DFT results

HSE06 gives a BaAu4As2(100) slab (C2/m) (8.0-Å-thick slab) a density of states within about 0.2 eV of the Fermi level of 0.153 states/eV per atom.
r²SCAN gives a ZrPtGe(001) slab (Pnma) (3.8-Å-thick slab) a density of states within about 0.2 eV of the Fermi level of 0.856 states/eV per atom.
HSE12 gives the (11-20) surface of Hf2GaC (R-3m) (9.8 Å film) a density of states within about 0.2 eV of the Fermi level of 0.351 states/eV per atom.
r²SCAN predicts that a V3Mo4(100) slab (I4/mmm) (4.6-Å-thick slab) has a density of states within about 0.2 eV of the Fermi level of 1.069 states/eV per atom.
vdW-DF3-opt1 predicts that a Sc3RhGa2(110) slab (P4/mmm) (9.3-Å-thick slab) has a density of states within about 0.2 eV of the Fermi level of 0.758 states/eV per atom.
HSE06 gives a La2Ni2Sn(100) slab (P4/mbm) (11.2-Å-thick slab) a density of states within about 0.2 eV of the Fermi level of 0.443 states/eV per atom.
BLYP predicts that the (110) surface of ScRuNiZn (F-43m) (8.6 Å film) has a density of states within about 0.2 eV of the Fermi level of 0.731 states/eV per atom.
r²SCAN gives a NpSb(001) slab (Fm-3m) (9.2-Å-thick slab) a density of states within about 0.2 eV of the Fermi level of 0.939 states/eV per atom, a spin polarisation near the Fermi level of 98.55 % and a largest spin moment on one atom of 3.816 μB.
r²SCAN predicts that the (100) surface of Ni5Ga2Sb (I4/mmm) (5.6 Å film) has a density of states within about 0.2 eV of the Fermi level of 0.694 states/eV per atom.
HSE06 gives Ta2Mo (C2/m) a density of states within about 0.2 eV of the Fermi level of 0.707 states/eV per atom.
PBEsol predicts that an Ir4CuGa3(100) slab (I4/mmm) (10.6-Å-thick slab) has a density of states within about 0.2 eV of the Fermi level of 0.569 states/eV per atom.
BEEF-vdW predicts that a TiTaMn(110) slab (I4mm) (10.7-Å-thick slab) has a density of states within about 0.2 eV of the Fermi level of 0.823 states/eV per atom.